First-principles data

- trigonal MgCd2P2 (P-3m1, #164): r2SCAN r2SCAN electronic dielectric constant 11.92
- tetragonal NaCu2Ge2 (I4/mmm, #139): r2SCAN crystallographic density D_x 5.75 g/cc, signed distance to the hull of all other phases (positive above) 40 meV atom⁻¹, cohesive energy (E_coh) 3.37 eV/atom, DOS(E_F) 0.40 per eV per atom
- monoclinic LuTiO3I (C2/m, #12): HSE06 computed bandgap 2.83 eV
- tetragonal BaIn4Sn4 (I4/mmm, #139): r²SCAN+rVV10, from the optical spectrum free-carrier plasma frequency ω_p 3.20 eV
- orthorhombic K2BeSe2 (Ibam, #72): r2SCAN optical permittivity ε_opt 3.80
- β-ZrSb2: r2SCAN crystallographic density D_x 7.63 g/cc, signed distance to the hull of all other phases (positive above) 7 meV atom⁻¹, cohesive energy (E_coh) 4.22 eV/atom, DOS(E_F) 0.18 per eV per atom
- NaH (F-43m): r2SCAN hydrostatic charge constant (d_h) 0.0 pC/N, maximum shear-mode piezoelectric charge coefficient 27.8 pC/N, largest squared coupling factor of the thickness-shear mode 17.4 %
- orthorhombic Ca2HfS4 (Pbam, #55): r²SCAN+rVV10 mean atomic volume 22.3 A^3/atom
- monoclinic BaScInBr6 (P2_1, #4): HSE06 computed bandgap 3.48 eV
- cubic ordered PdGa0.5Al0.5 (Fm-3m, #225): r2SCAN hyperbolic bandwidth 0.00 eV, CIE 1976 a,b chroma 31, L* colour parameter 71, redness (a*) 29, yellowness (b*) 11, plasma energy (minimum over polarisation directions) 8.16 eV
- hexagonal RbSc4Se5 (P-6m2, #187): r²SCAN+rVV10 optical transmission window width above the lowest-energy plasmon 0.00 eV, hyperbolic bandwidth 0.18 eV, CIE 1976 a,b chroma 15, L* colour parameter 44, redness (a*) 12, yellowness (b*) -8
- rhombohedral KPbF3 (R3c, #161): r2SCAN enthalpy of formation -2.70 eV/atom